{"compound": "indium gallium zinc oxide", "space_group": "R3m", "system": "arsenic substitutional on indium, ordered structure, neutral charge state", "method": "HSE06", "d_NN(As–O) [Å]": 1.90, "As–O stretching force constant for the nearest O atom [eV/Å²]": 6.8, "As–O distance (2nd to 3rd nearest O atoms) [Å]": 1.92, "bond-stretching force constant between arsenic and each of its 2nd to 3rd closest oxygen atoms [eV/Å²]": 5.4, "distance from As to each of its 4th through 5th closest O neighbors [Å]": 2.49, "k_stretch(As–O) for the 4th–5th nearest O [eV/Å²]": -1.2}